Calculated properties

We ran r2SCAN on HSE06 geometries on the arsenic-carbon pair (As_Si–C_i) in 4H-silicon carbide (4H polytype, charge 0, spin 1/2, on the hexagonal site of Si, about Cs symmetry, nucleus: C with 4 Si at 1.85 to 1.89 Å, 3.72 Å from the atom with the most spin, mean of 2 alike) (remark: in a test radical the isotropic part was over 25% off the all-electron value) and found that its isotropic ¹³C hyperfine coupling a is 26.3 MHz and its axial ¹³C hyperfine coupling b (A∥ = a + 2b) is 2.35 MHz.